Q: What does r²SCAN give for the (110) surface of Ca2Pd3 in Cmce (4.7 Å film)?
A: The density of electronic states g(E) within roughly 0.2 eV on either side of the Fermi level is 0.265 states/eV per atom.

Task: estimate the HSE result for the (001) surface of HfPt2 in I4/mmm (13.0 Å film).
Answer: density of electronic states g(E) within roughly 0.2 eV on either side of the Fermi level 0.409 states/eV per atom

Task: estimate the HSE result for the (100) surface of ZrAuCu in I4mm (8.5 Å film).
Answer: density of electronic states g(E) within roughly 0.2 eV on either side of the Fermi level 0.397 states/eV per atom

Q: What does HSE give for a (010) film of MnB$_4$ (thickness of about 11 Å, with substitution of the outermost B by C) (remark: doubtful)?
A: The density of electronic states g(E) within roughly 0.2 eV on either side of the Fermi level is 0.113 states/eV per atom.